Simulation summary

the reaction AlH(CH3)2* → AlH(CH3)* + CH3* on Al-terminated γ-TiAl(110) precovered with 7.3 I per nm², 1.37 nm² cell by rev-vdW-DF2 (remark: this method missed its lab check on clean surfaces' barriers; the surface itself rearranges; the layer rearranges into a lower form than its reference; an adsorbed state may be short-lived; the layer has a lower arrangement that the search missed; the barrier may be too high, as the path starts above the reactants' lowest state; counts from the reactant's rearranged layer; the top may be too high, as its layer is in a higher form than the reactant's; the search may have missed a lower arrangement of the layer; may include a further rebuilding of the surface; no saddle was found on the path) -> maximum energy along the proposed reaction path, relative to the adsorbed reactant 1.25 eV
the reaction O3* → O2* + O* on Ir(111) precovered with 1.9 acac per nm², 1.61 nm² cell, acac: acetylacetonate by r2SCAN+rVV10//rev-vdW-DF2 (remark: the same calculation in rev-vdW-DF2 missed its lab check on clean surfaces' barriers; an adsorbed state may be short-lived; it may split as it lands; no saddle was found on the path) -> maximum energy along the proposed reaction path, relative to the adsorbed reactant 0.00 eV
Al(CH3CH(CH2)CH3)(CH3)_ads → Al(CH3)_ads + CH3CH(CH2)CH3_ads on Al-terminated D023-ZrAl3(110) by rev-vdW-DF2 (remark: this method missed its lab check; no saddle, as the path falls straight to the products; the top lies below the separated reactants or products) -> maximum energy along the proposed reaction path, relative to the adsorbed reactant -0.03 eV